{"compound": "(2×1) phase of H-covered Ge(001)", "system": "reaction SnH4(g) + H* → SnH3* + H2(g) (exchange with a surface group; the two bonds swap partners) at a surface Ge atom, 2.56 nm² cell", "method": "HSE06-D3(BJ)//r2SCAN+rVV10 with a ωB97M-V cluster correction", "remark": "not checked against measurements", "adsorption energy before reaction (negative if bound) [eV]": -0.36, "reaction energy (from the separated reactants to the separated products) [eV]": -0.68, "reaction energy (from the separated reactants to the adsorbed products, before desorption) [eV]": -0.70, "desorption energy of the gaseous product [eV]": 0.02}
{"compound": "splitting of surface-bound CH3OH into surface-bound CH2OH and H on the iridium (111) surface already carrying 1.9 cyclopentadienyl ligands per square nanometer", "system": "1.61 nm² cell", "method": "optB88-vdW//rev-vdW-DF2", "remark": "the same calculation in rev-vdW-DF2 missed its lab check on clean surfaces' barriers; the layer has a lower arrangement that the search missed", "activation barrier from the adsorbed reactant [eV]": 0.86, "reverse activation barrier from the separately adsorbed products [eV]": 1.00}
{"compound": "Al1 F3", "system": "F recoil, α-AlF3 structure, bonded to 2 Al, 176-atom cell at 0 K, kicked about 3° off [-1010], 78° from pointing at a bonded neighbour, on a line that passes 0.2 Å from the F atom 3.4 Å ahead, one trajectory after a recoil of 20.6 eV", "method": "r2SCAN molecular dynamics", "potential energy over the perfect crystal's (at 3.11 fs) [eV]": 0.79, "potential energy over the perfect crystal's (at 4.67 fs) [eV]": 1.60, "potential energy over the perfect crystal's (at 6.25 fs) [eV]": 2.60, "potential energy over the perfect crystal's (at 9.51 fs) [eV]": 4.90, "potential energy over the perfect crystal's (at 13.91 fs) [eV]": 8.55, "potential energy over the perfect crystal's (at 20.28 fs) [eV]": 12.07}
{"compound": "Al7 Ga1 N8", "space_group": "Cm", "system": "Al-site Sr, an ordered alloy, on the 2a site with 4 N neighbours at a mean 1.90 Å", "method": "DD-RSH-CAM", "distance from the Sr atom to its nearest neighbour, N (charge -1) [Å]": 2.29, "displacement of the Sr atom from the lattice site (charge -1) [Å]": 0.01}